Computed values

PBE+D3(BJ) predicts that a neutral Cl vacancy (site 3 of 4) in HfTiCl8 (space group P2) (30-atom cell) has a total spin magnetic moment of the cell of 1 μB and a highest spin magnetic moment among all atomic sites of 0.693 μB. r2SCAN predicts that the V_Ge (q = 0) defect (next to 1 Ge and 3 Si) in ordered Si0.5Ge0.5 (space group R3m) (32-atom supercell) (remark: doubtful: the moment doesn't fit the electron count, so bands are partly filled on this k-mesh) has a total spin magnetic moment of the cell of 0.517 μB and a highest spin magnetic moment among all atomic sites of 0.034 μB. PBEsol gives the V_Ca (q = 0) defect (10-fold site) in Ca3P2O8 (space group R-3m) (52-atom supercell) (remark: doubtful: the moment doesn't fit the electron count, so bands are partly filled on this k-mesh) a total spin magnetic moment of the cell of 1.683 μB and a highest spin magnetic moment among all atomic sites of 0.232 μB. PBEsol gives the P_S defect (site 2 of 2) in ordered MgS0.8Se0.2 (space group I-4m2) (with 12.5% phosphorus) (remark: doubtful) a total spin magnetic moment of the cell of 1 μB. mBJ gives the N_O defect (next to 2 Al and 2 Y) in YAlO3 (space group R32) (with 16.7% nitrogen) a total spin magnetic moment of the cell of 1 μB and a highest spin magnetic moment among all atomic sites of 0.566 μB. r2SCAN+rVV10 gives a neutral H vacancy in Sr2FeH6 (space group Fm-3m) (36-atom cell) a total spin magnetic moment of the cell of 1 μB and a highest spin magnetic moment among all atomic sites of 0.541 μB. r2SCAN predicts that the C_N defect (next to 6 Al) in ordered Al0.75Ga0.25N (space group Pm-3m) (1 out of 16) (remark: doubtful) has a total spin magnetic moment of the cell of 0.344 μB and a highest spin magnetic moment among all atomic sites of 0.069 μB. r2SCAN predicts that F substituting for O in a sheet of CdH2O2 (1 in 14) (remark: doubtful: the moment doesn't fit the electron count, so bands are partly filled on this k-mesh) has a total spin magnetic moment of the cell of 0.556 μB and a highest spin magnetic moment among all atomic sites of 0.012 μB.